First-principles data

diffusion of the Rh vacancy along the Σ3 (112)[1-10] symmetric tilt grain boundary in CsCl-type RhAl / RPBE (remark: not checked against measurements) / E_seg relative to the same defect in bulk RhAl (negative = bound): -0.02 eV